Calculations on Cu8WCr (P2/m, no. 10) with vdW-DF3-opt1 (remark: doubtful: the cell and its end members may not have kept one structure) yield a WCu4–CrCu4 mixing energy (R-3m endmembers as reference) of -12.17 meV/atom.